Simulation summary

formula  symmetry  experiment  theory  E_f [eV/atom]
TlCa2PuBr8  P2/m, no. 10  -  r2SCAN+rVV10  -1.90
MnPd4Au3  I4/mmm, no. 139  -  r²SCAN  -0.26
Ba2Ag5Zn5  Amm2  -  r²SCAN  -0.23
CrMn2ZnN  P4/mmm  -  r²SCAN  -0.35
SrRh2GaSi  P4/nmm, no. 129  -  r²SCAN  -0.86
SrLa5In4  P4/mmm, no. 123  -  r²SCAN  -0.48
TiPd3Be2  P4/mmm  -  r²SCAN  -0.59
Zr2CrPt  P4/mmm, no. 123  -  r²SCAN  -0.45
V3O7  I4/mmm  V3O7 (C2/c): formation enthalpy -2327.9 kJ/mol (298 K)  r2SCAN+U  -2.34
CrUOSe2  C2/m, no. 12  -  r²SCAN  -1.89
Hf2MoAl3  R-3m, no. 166  -  r²SCAN  -0.45
Tm3Fe2Ge3  Cmcm, no. 63  -  r²SCAN  -0.66